{"formula": "PbSrHfSnO₆", "sg": "Pmmm, No. 47", "case": "under 3 GPa pressure", "xc": "SCAN", "calculated electronic band gap [eV]": 3.74}
{"formula": "2H-SiC", "sg": "P6₃mc, No. 186", "case": "-0.75% equibiaxial strain in (101̄0)", "xc": "GW (G0W0 from PBEsol)", "calculated electronic band gap [eV]": 3.12, "measured": "unstrained SiC (2H, P63mc): band gap 3.3 eV (indirect)"}
{"formula": "NaLiO₈Cl₂", "sg": "Amm2, No. 38", "case": "+1.2% equibiaxial strain in (100)", "xc": "HSE03", "calculated electronic band gap [eV]": 7.05}
{"formula": "Sc₂AlIn₃N₆", "sg": "P1, No. 1", "xc": "GW (G0W0 from PBE)", "calculated electronic band gap [eV]": 2.44}